Computed values

1. Au (gold) (space group Fm-3m), Sn_Au at the (111) intrinsic stacking fault, vs. its position in the bulk host: r2SCAN (VASP) (remark: not checked against measurements) site energy (1.2 Å from the fault's middle, in hexagonal stacking) -0.085 eV, site energy (3.6 Å from the fault's middle, in cubic stacking) -0.038 eV, site energy (6.0 Å from the fault's middle, in cubic stacking) -0.007 eV, site energy (10.7 Å from the fault's middle, in cubic stacking) 0.000 eV
2. aqueous conversion of [Cu(HSO4)(H2O)3] (distorted seesaw, singlet, ligand bound by 1 sulfuryl O, protonated at sulfuryl O) to [Cu(HSO4)(H2O)] (linear, singlet, ligand bound by 1 sulfuryl O, protonated at sulfuryl O), balanced by liquid water; ligand, in any protonation state: sulfate: PBE0-D3(BJ)/SMD//B3LYP-D4 with no outer waters (remark: not checked against measurements) standard Gibbs energy change at 25 °C 4.2 kJ/mol
3. the gas-phase dissociation InH3(C2H4) → InH3 + C2H4: r2SCAN-D4//ωB97X-D3(BJ) (remark: not checked against measurements) bond dissociation energy at 0 K 0.38 eV
4. electron-induced heterolytic cleavage RuF4 → RuF3⁺ + F⁻ in the gas phase: ωB97M-V//ωB97X-D3(BJ) (remark: not checked against measurements; a ground state's spin is unsure) thermochemical threshold energy at 0 K 10.66 eV